First-principles data

| compound | system | functional | remark | result |
|---|---|---|---|---|
| amorphous InGaZnO4 of low density (5.53 g/cm³) | Zn atom (bonded to 5 O; 2.91 Å from the defect) at interstitial H (charge -1; as a hydroxyl; nearest metals Zn at 2.3 Å, In at 2.6 Å, Zn at 2.9 Å, In at 2.9 Å and Ga at 2.9 Å) | HSE06 on r²SCAN geometries | such values missed their lab check; a learned potential made the glass; metals trap two of the electrons, and in HSE06 such forms are almost never as stable as charge +1 | electric quadrupole interaction constant C_Q(⁶⁷Zn) 8.4 MHz |
| a-In–Ga–Zn–O with cation ratio In:Ga:Zn = 1:1:4 | Zn atom (bonded to 4 O; 3.84 Å from the defect) at an O vacancy holding one H (charge +1; as H on metal; the missing O was bonded to 1 In, 1 Ga and 1 Zn; nearest metals In at 1.8 Å, Zn at 2.5 Å, Ga at 2.6 Å, In at 3.2 Å and Zn at 3.4 Å) | LAK on r²SCAN geometries | such values missed their lab check; a learned potential made the glass | electric quadrupole interaction constant C_Q(⁶⁷Zn) 12.2 MHz |
| a-In–Ga–Zn–O with cation ratio In:Ga:Zn = 1:1:2 | Zn atom (bonded to 5 O; 3.59 Å from the defect) at an O vacancy (charge +2; the missing O was bonded to 2 Ga and 1 Zn; nearest metals Ga at 2.1 Å, Zn at 2.4 Å, Zn at 3.1 Å, Ga at 3.2 Å and Zn at 3.5 Å) | HSE06 on r²SCAN geometries | such values missed their lab check; a learned potential made the glass; the sign means little, as η is near 1 | electric quadrupole interaction constant C_Q(⁶⁷Zn) -18.9 MHz |
| In-Zn-O in the amorphous phase (In:Zn at. ratio 1:3) | Zn atom (bonded to 4 O; 3.68 Å from the defect) at interstitial H (charge -1; as a hydroxyl; nearest metals In at 2.4 Å, Zn at 2.5 Å, Zn at 2.6 Å, Zn at 2.8 Å and Zn at 2.9 Å) | HSE06 on r²SCAN geometries | such values missed their lab check; a learned potential made the glass; it may ionize in a larger cell; metals trap two of the electrons, and in HSE06 such forms are almost never as stable as charge +1; includes a lasting rearrangement of the glass | electric quadrupole interaction constant C_Q(⁶⁷Zn) 15.7 MHz |
| amorphous Ga-Zn oxide (Ga:Zn = 1:5) | Zn atom (bonded to 5 O at 1.93 to 2.34 Å), defect-free, quenched sample 2 | r²SCAN | such values missed their lab check; a learned potential made the glass | electric quadrupole interaction constant C_Q(⁶⁷Zn) -30.9 MHz; η (EFG) 0.60 |
| amorphous In-Zn oxide (In:Zn = 1:2) | Zn atom (bonded to 4 O at 1.91 to 2.08 Å) (the higher in coupling of 2 such), defect-free, quenched sample 2 | r²SCAN with semicore states | such values missed their lab check; a learned potential made the glass | electric quadrupole interaction constant C_Q(⁶⁷Zn) 23.4 MHz |
| a-In–Ga–Zn–O with cation ratio In:Ga:Zn = 2:1:2 | Zn atom (with a share of the trapped electrons; neighbours O at 1.97, 1.99 and 2.43 Å; nearest metal Zn at 2.42 Å; 3.52 Å from the defect) at interstitial H (charge -1; as a hydroxyl; nearest metals Zn at 2.6 Å, In at 2.7 Å, In at 2.7 Å, In at 2.8 Å and Zn at 3.0 Å) | HSE06 on r²SCAN geometries | such values missed their lab check; a learned potential made the glass; metals trap two of the electrons, and in HSE06 such forms are almost never as stable as charge +1; includes a lasting rearrangement of the glass; the sign means little, as η is near 1 | electric quadrupole interaction constant C_Q(⁶⁷Zn) 32.8 MHz; η (EFG) 0.91 |
| a-In–Ga–Zn–O with cation ratio In:Ga:Zn = 2:3:1 | Zn atom (bonded to 4 O at 1.98 to 1.99 Å), quenched, defect-free, sample ID 2 | r²SCAN | such values missed their lab check; a learned potential made the glass | electric quadrupole interaction constant C_Q(⁶⁷Zn) 3.0 MHz; η (EFG) 0.50 |